First-principles data

crystal & space group & functional & result \\
\hline
TaTi3CN & Cm & r²SCAN & mean distance d$_{avg}$ of the 3 nearest atoms from the Ti site 2.095 Å \\
RbSbO$_{2}$ & #15 & GGA-PBEsol & average volume per atom 20.7 Å3/atom \\